First-principles data

Task: estimate the LDA result for Ba2CaS3 (space group #164).
Answer: formation energy -2.22 eV/atom

Task: estimate the vdW-DF-cx result for CsAuHgTe2 (space group Cmme).
Answer: formation energy -0.46 eV/atom

Q: What does GGA-PBEsol give for Sr2TaNO3 (space group #63)?
A: The formation energy is -2.62 eV/atom.

Task: estimate the AM05 result for Al7P4As3 (space group #146) (remark: doubtful: it includes the strain energy of another functional's geometry).
Answer: formation energy -0.47 eV/atom

Q: What does r2SCAN-L give for MgNbCo2 (space group #123)?
A: The formation energy is -0.11 eV/atom.

Task: estimate the LDA result for Ba2Sb2O7 (space group Imma) (remark: doubtful: it includes the strain energy of another functional's geometry).
Answer: formation energy -2.45 eV/atom

Task: estimate the GGA-PBEsol result for K2Pt3Se4 (space group #69).
Answer: formation energy -0.63 eV/atom

Task: estimate the r²SCAN result for NaAgTe (space group F-43m).
Answer: formation energy -0.59 eV/atom

Q: What does rev-vdW-DF2 give for Ga4Se3S (space group #186) (remark: doubtful: it includes the strain energy of another functional's geometry)?
A: The formation energy is -0.60 eV/atom.

Q: What does MACE-MPA-0 (machine-learned potential) give for TiSiO4 (space group #186)?
A: The formation energy is -3.04 eV/atom.

Q: What does r2SCAN-L give for TiCo2Al2 (space group I4/mmm) (remark: doubtful: it includes the strain energy of another functional's geometry)?
A: The formation energy is -0.36 eV/atom.

Task: estimate the AM05 result for Ga2Al2PSb3 (space group Pmm2) (remark: doubtful: it includes the strain energy of another functional's geometry).
Answer: formation energy -0.16 eV/atom